Computed values

H-covered GaN(000-1), neutral Sc atom on Ga's site, H on three top atoms in four, 1.05 nm² cell by ωB97M-V//r²SCAN+rVV10 (remark: r2SCAN+rVV10 missed its lab check) -> segregation energy from the sixth atomic layer to the second atomic layer (negative if favourable) -0.01 eV, segregation energy from the sixth atomic layer to the fourth atomic layer (negative if favourable) -0.12 eV
clean GaN(0001)-(2×2) surface with Ga adatoms, neutral S atom on N's site, lateral cell area of 1.05 nm² by rev-vdW-DF2//r²SCAN+rVV10 (remark: r2SCAN+rVV10 missed its lab check; may include the trapping of the dopant's carrier; the polar slab has an unscreened field) -> segregation energy from the sixth atomic layer to the second atomic layer (negative if favourable) -1.31 eV, segregation energy from the sixth atomic layer to the fourth atomic layer (negative if favourable) -0.41 eV